Calculated properties

Calculations on inverse Heusler Mn2NiSi with PBEsol (remark: not the ground state) yield a density of states within about 0.2 eV of the Fermi level of 1.069 states/eV per atom, a mean Fermi velocity of 1.498 10⁵ m/s, a spin polarisation near the Fermi level of 24.09 % and a largest spin moment on one atom of 2.499 μB. With MS2, we obtain for Pb2ZrRuO6 (Amm2) a density of states within about 0.2 eV of the Fermi level of 0.204 states/eV per atom, a spin polarisation near the Fermi level of -86.62 % and a largest spin moment on one atom of 1.354 μB. Calculations on Ga2NSb (P3m1) (at 5 GPa) with WC yield a density of states within about 0.2 eV of the Fermi level of 0.232 states/eV per atom and a mean Fermi velocity of 9.374 10⁵ m/s. With LDA (VWN), we obtain for SnS (P63mc) a density of states within about 0.2 eV of the Fermi level of 0.085 states/eV per atom. Calculations on WCoCuAl (Pmm2) with optB86b-vdW yield a density of states within about 0.2 eV of the Fermi level of 0.591 states/eV per atom and a mean Fermi velocity of 3.528 10⁵ m/s. With PBE, we obtain for NiCu3 (C2/m) a density of states within about 0.2 eV of the Fermi level of 0.518 states/eV per atom and a mean Fermi velocity of 5.031 10⁵ m/s. Calculations on LuPtSn (P-62m) with rSCAN yield a density of states within about 0.2 eV of the Fermi level of 0.297 states/eV per atom. With LAK, we obtain for Ba2TiTaO6 (P4/mmm) a density of states within about 0.2 eV of the Fermi level of 0.220 states/eV per atom, a spin polarisation near the Fermi level of 40.84 % and a largest spin moment on one atom of 0.530 μB.